Simulation summary

Crystal & Symmetry & System & Functional & Result \\
\hline
Ba3Bi2Li2NaSb & No. 38 & - & BEEF-vdW & CBM effective mass 0.19 m0 \\
AuCNb2 & No. 160 & - & BLYP & N(E) within ~0.2 eV of EF 0.698 states/eV per atom; mean Fermi velocity ⟨vF⟩ 3.713 10⁵ m/s \\
ordered Ta0.5Nb0.5Au & No. 35 & (010) facet, 8.4 Å thick film & optB88-vdW & N(E) within ~0.2 eV of EF 0.754 states/eV per atom \\
Nb2O3S5TiV & No. 8 & - & AM05 & N(E) within ~0.4 eV of EF 0.446 states/eV per atom; DOS spin polarization near EF 62.88 %; maximum site-projected spin moment 1.654 μ_B \\